formula, space group, system, method, remark, result
Mn₂FeGe(100) slab, Ama2, 6.2 Å slab, DFT (PBE), -, electronic density of states near the Fermi level (within about 0.2 eV) 1.117 states/eV per atom; electron spin polarization in an energy window around E_F -6.67 %; largest atomic spin magnetic moment 2.621 μ_B
α-tungsten silicide(001) slab, -, 3.9 Å slab, AM05, -, electronic density of states near the Fermi level (within about 0.2 eV) 1.037 states/eV per atom
PdSn, -, "(100) thin film, thickness ≈ 9 Å, Si substituted for the outermost Sn", PW91, -, electronic density of states near the Fermi level (within about 0.2 eV) 0.458 states/eV per atom
Nb3Mo4, C2/m, -, DFT (PBEsol), -, electronic density of states near the Fermi level (within about 0.2 eV) 0.539 states/eV per atom
PdAl₂(111) slab, Fm-3m, 17.2 Å slab, DFT (PBE), -, electronic density of states near the Fermi level (within about 0.2 eV) 0.393 states/eV per atom
CoNi2Si6, Immm, "(100) surface, 7.5 Å film", DFT (r2SCAN), doubtful, electronic density of states near the Fermi level (within about 0.2 eV) 0.232 states/eV per atom
RuGeO4, Cmmm, "(010) surface, 6.3 Å film", DFT (PBE), -, electronic density of states near the Fermi level (within about 0.2 eV) 0.546 states/eV per atom
ZnFeTe₂(11-20) slab, P-3m1, 8.3 Å slab, DFT (PBE), doubtful, electronic density of states near the Fermi level (within about 0.2 eV) 0.928 states/eV per atom
ZrTiBr₂, P3m1, "atomically thin sheet, layer count 3", PBE+D3(BJ), -, electronic density of states near the Fermi level (within about 0.2 eV) 0.602 states/eV per atom
Ag₂CuSn, Pmmn, -, DFT (PBEsol), -, electronic density of states near the Fermi level (within about 0.2 eV) 0.299 states/eV per atom
Zr2Ti2CrN5, Immm, -, DFT (PBEsol), -, electronic density of states near the Fermi level (within about 0.2 eV) 0.392 states/eV per atom; electron spin polarization in an energy window around E_F 5.54 %; largest atomic spin magnetic moment 2.237 μ_B
HfNbCN(11-20) slab, R3m, 8.0 Å slab, DFT (PBEsol), doubtful, electronic density of states near the Fermi level (within about 0.2 eV) 0.406 states/eV per atom
CoNiSi₂(001) slab, P2₁, 8.9 Å slab, DFT (r2SCAN), -, electronic density of states near the Fermi level (within about 0.2 eV) 0.470 states/eV per atom
cerium monotelluride, -, "(001) thin film, thickness ≈ 12 Å, N substituted for the outermost Te", DFT (PBEsol), -, electronic density of states near the Fermi level (within about 0.2 eV) 3.403 states/eV per atom; electron spin polarization in an energy window around E_F 72.92 %; largest atomic spin magnetic moment 1.303 μ_B
columbium(110) slab, -, 4.7 Å slab, PW91, -, electronic density of states near the Fermi level (within about 0.2 eV) 1.410 states/eV per atom
indium monobismuthide, -, "(100) thin film, thickness ≈ 10 Å, Sb substituted for the outermost Bi", DFT (r2SCAN), -, electronic density of states near the Fermi level (within about 0.2 eV) 0.293 states/eV per atom
Co₂NiAl(100) slab, I4/mmm, 7.0 Å slab, DFT (PBEsol), -, electronic density of states near the Fermi level (within about 0.2 eV) 1.297 states/eV per atom; electron spin polarization in an energy window around E_F -66.99 %; largest atomic spin magnetic moment 1.372 μ_B
hexagonal close-packed elemental lithium(0001) slab, -, 7.6 Å slab, RPBE, -, electronic density of states near the Fermi level (within about 0.2 eV) 0.524 states/eV per atom
GaAl, Aem2, -, LDA (VWN), -, electronic density of states near the Fermi level (within about 0.2 eV) 0.170 states/eV per atom
ZrTi₄N₅(001) slab, Immm, 7.6 Å slab, DFT (PBEsol), -, electronic density of states near the Fermi level (within about 0.2 eV) 0.533 states/eV per atom
W₃Ge₂Si₄(100) slab, Fmm2, 9.2 Å slab, DFT (PBE), -, electronic density of states near the Fermi level (within about 0.2 eV) 0.572 states/eV per atom
aluminium, -, "(110) thin film, thickness ≈ 10 Å, Co substituted for the outermost Al", DFT (PBEsol), -, electronic density of states near the Fermi level (within about 0.2 eV) 0.630 states/eV per atom
bcc elemental tantalum(111) slab, -, 4.7 Å slab, DFT (LDA), -, electronic density of states near the Fermi level (within about 0.2 eV) 0.966 states/eV per atom
ScB12, Fm-3m, "(001) surface, 3.7 Å film", DFT (PBEsol), -, electronic density of states near the Fermi level (within about 0.2 eV) 0.394 states/eV per atom